Computed values

[binary-encounter-Bethe (BEB) theory on G0W0 levels//ωB97X-D3(BJ)] gaseous FeH2(CO), name: carbonyldihydridoiron (remark: not checked against measurements; a ground state's spin is unsure): total electron-impact ionization cross section at 70 eV = 7.49 Å², total electron-impact ionization cross section at 100 eV = 7.57 Å², total electron-impact ionization cross section at 200 eV = 6.53 Å², total electron-impact ionization cross section at 500 eV = 4.19 Å², total electron-impact ionization cross section at 1000 eV = 2.66 Å²
[binary-encounter-Bethe (BEB) theory on G0W0 levels//ωB97X-D3(BJ)] gaseous AlMe3(CO), name: carbonyltrimethylaluminium (remark: not checked against measurements): total electron-impact ionization cross section at 70 eV = 16.2 Å², total electron-impact ionization cross section at 100 eV = 15.5 Å², total electron-impact ionization cross section at 200 eV = 12.1 Å², total electron-impact ionization cross section at 500 eV = 7.03 Å², total electron-impact ionization cross section at 1000 eV = 4.24 Å²
[binary-encounter-Bethe (BEB) theory on G0W0 levels//ωB97X-D3(BJ)] gaseous ReO2Cl2, name: dichlorodioxorhenium (remark: not checked against measurements): total electron-impact ionization cross section at 70 eV = 13.7 Å², total electron-impact ionization cross section at 100 eV = 13.6 Å², total electron-impact ionization cross section at 200 eV = 11.1 Å², total electron-impact ionization cross section at 500 eV = 6.69 Å², total electron-impact ionization cross section at 1000 eV = 4.10 Å²
[binary-encounter-Bethe (BEB) theory on G0W0 levels//ωB97X-D3(BJ)] gaseous RhH, name: rhodium monohydride (remark: not checked against measurements): total electron-impact ionization cross section at 70 eV = 7.79 Å², total electron-impact ionization cross section at 100 eV = 7.53 Å², total electron-impact ionization cross section at 200 eV = 6.06 Å², total electron-impact ionization cross section at 500 eV = 3.64 Å², total electron-impact ionization cross section at 1000 eV = 2.23 Å²
[binary-encounter-Bethe (BEB) theory on G0W0 levels//ωB97X-D3(BJ)] gaseous IrBr(CO), name: bromo(carbonyl)iridium (remark: not checked against measurements): total electron-impact ionization cross section at 70 eV = 13.7 Å², total electron-impact ionization cross section at 100 eV = 13.3 Å², total electron-impact ionization cross section at 200 eV = 10.5 Å², total electron-impact ionization cross section at 500 eV = 6.22 Å², total electron-impact ionization cross section at 1000 eV = 3.78 Å²
[binary-encounter-Bethe (BEB) theory on Hartree-Fock orbitals with an ωB97M-V threshold] gaseous Ti(MeCp)H3, name: trihydrido(methylcyclopentadienyl)titanium (remark: not checked against measurements): total electron-impact ionization cross section at 70 eV = 17.4 Å², total electron-impact ionization cross section at 100 eV = 17.0 Å², total electron-impact ionization cross section at 200 eV = 13.5 Å², total electron-impact ionization cross section at 500 eV = 7.93 Å², total electron-impact ionization cross section at 1000 eV = 4.82 Å²
[binary-encounter-Bethe (BEB) theory on G0W0 levels//ωB97X-D3(BJ)] gaseous NbCl4, name: niobium tetrachloride (remark: not checked against measurements): total electron-impact ionization cross section at 70 eV = 18.0 Å², total electron-impact ionization cross section at 100 eV = 17.3 Å², total electron-impact ionization cross section at 200 eV = 13.4 Å², total electron-impact ionization cross section at 500 eV = 7.68 Å², total electron-impact ionization cross section at 1000 eV = 4.61 Å²
[binary-encounter-Bethe (BEB) theory on G0W0 levels//ωB97X-D3(BJ)] gaseous BCl(OiPr), name: chloro(isopropoxo)boron (remark: not checked against measurements): total electron-impact ionization cross section at 70 eV = 15.2 Å², total electron-impact ionization cross section at 100 eV = 14.8 Å², total electron-impact ionization cross section at 200 eV = 11.8 Å², total electron-impact ionization cross section at 500 eV = 6.92 Å², total electron-impact ionization cross section at 1000 eV = 4.19 Å²
[binary-encounter-Bethe (BEB) theory on G0W0 levels//ωB97X-D3(BJ)] gaseous Se(SH)2, name: bis(sulfanyl)selenium (remark: not checked against measurements): total electron-impact ionization cross section at 70 eV = 13.0 Å², total electron-impact ionization cross section at 100 eV = 12.0 Å², total electron-impact ionization cross section at 200 eV = 8.84 Å², total electron-impact ionization cross section at 500 eV = 4.89 Å², total electron-impact ionization cross section at 1000 eV = 2.89 Å²
[binary-encounter-Bethe (BEB) theory on G0W0 levels//ωB97X-D3(BJ)] gaseous Hf(NHtBu)(OMe)3, name: (tert-butylamido)trimethoxohafnium (remark: not checked against measurements): total electron-impact ionization cross section at 70 eV = 34.0 Å², total electron-impact ionization cross section at 100 eV = 33.4 Å², total electron-impact ionization cross section at 200 eV = 26.9 Å², total electron-impact ionization cross section at 500 eV = 15.9 Å², total electron-impact ionization cross section at 1000 eV = 9.70 Å²
[binary-encounter-Bethe (BEB) theory on G0W0 levels//ωB97X-D3(BJ)] gaseous Ti(NCO)(NMe2)3, name: tris(dimethylamido)(isocyanato)titanium (remark: not checked against measurements): total electron-impact ionization cross section at 70 eV = 34.5 Å², total electron-impact ionization cross section at 100 eV = 33.9 Å², total electron-impact ionization cross section at 200 eV = 27.3 Å², total electron-impact ionization cross section at 500 eV = 16.2 Å², total electron-impact ionization cross section at 1000 eV = 9.86 Å²
[binary-encounter-Bethe (BEB) theory on G0W0 levels//ωB97X-D3(BJ)] gaseous SiCl(NH2)2, name: diamidochlorosilicon (remark: not checked against measurements): total electron-impact ionization cross section at 70 eV = 12.4 Å², total electron-impact ionization cross section at 100 eV = 11.9 Å², total electron-impact ionization cross section at 200 eV = 9.26 Å², total electron-impact ionization cross section at 500 eV = 5.34 Å², total electron-impact ionization cross section at 1000 eV = 3.21 Å²
[binary-encounter-Bethe (BEB) theory on Hartree-Fock orbitals with an ωB97M-V threshold] gaseous Mn(OH)(acac), name: (acetylacetonato)(hydroxo)manganese (remark: not checked against measurements): total electron-impact ionization cross section at 70 eV = 17.6 Å², total electron-impact ionization cross section at 100 eV = 17.9 Å², total electron-impact ionization cross section at 200 eV = 15.2 Å², total electron-impact ionization cross section at 500 eV = 9.49 Å², total electron-impact ionization cross section at 1000 eV = 5.90 Å²
[binary-encounter-Bethe (BEB) theory on G0W0 levels//ωB97X-D3(BJ)] gaseous Zn(allyl)Me, name: (allyl)(methyl)zinc (remark: not checked against measurements): total electron-impact ionization cross section at 70 eV = 14.6 Å², total electron-impact ionization cross section at 100 eV = 14.3 Å², total electron-impact ionization cross section at 200 eV = 11.7 Å², total electron-impact ionization cross section at 500 eV = 7.22 Å², total electron-impact ionization cross section at 1000 eV = 4.51 Å²
[binary-encounter-Bethe (BEB) theory on G0W0 levels//ωB97X-D3(BJ)] gaseous SiFI2, name: fluorodiiodosilyl radical (remark: not checked against measurements): total electron-impact ionization cross section at 70 eV = 14.5 Å², total electron-impact ionization cross section at 100 eV = 13.5 Å², total electron-impact ionization cross section at 200 eV = 10.1 Å², total electron-impact ionization cross section at 500 eV = 5.70 Å², total electron-impact ionization cross section at 1000 eV = 3.40 Å²
[binary-encounter-Bethe (BEB) theory on G0W0 levels//ωB97X-D3(BJ)] gaseous Ge(NHMe)4, name: tetrakis(methylamino)germane (remark: not checked against measurements): total electron-impact ionization cross section at 70 eV = 26.7 Å², total electron-impact ionization cross section at 100 eV = 25.9 Å², total electron-impact ionization cross section at 200 eV = 20.5 Å², total electron-impact ionization cross section at 500 eV = 11.9 Å², total electron-impact ionization cross section at 1000 eV = 7.22 Å²